Calculated properties

r2SCAN+rVV10 predicts that an F atom (bonded to C; one of 6 alike) of intact adsorbed octafluorocyclobutane on bare monoclinic HfO2(-111) (coverage 0.76 per nm²) has a bond length F-C of 1.34 Å and a height above the adsorbate-free surface's top heavy atom of 4.2 Å.

r2SCAN+rVV10 predicts that an F atom (in CF2; bonded to C; one of 2 alike) of reacted CF2 (inserted into a surface Si-Si bond) on (2×1)-reconstructed Si(100) surface with each dimer atom capped by one Cl (surface coverage 0.85 nm⁻²) (remark: other products may be lower) has a bond length F-C of 1.39 Å and a height above the adsorbate-free surface's top heavy atom of -0.1 Å.

r²SCAN predicts that the Al(Si)–F(i) complex in 4H-SiC (4H polytype, charge state 0, point group Cs) has a bond length F-C (at the defect) of 1.454 Å, a bond length Al-F (at the defect) of 1.724 Å and a net spin moment of 0 μB.

r2SCAN+rVV10 gives an F atom (in C2F3O2; bonded to C; one of 3 alike) of reacted CF3COOH (split into C2F3O2 (on Al) and H (on O)) on amorphous Al2O3 with 7.2 OH per nm² (coverage 0.90 per nm²) (remark: one small patch, and a learned potential made the glass; the surface is metastable, as it has a lower form; other products may be lower) a bond length F-C of 1.34 Å and a height above the adsorbate-free surface's top heavy atom of 2.5 Å.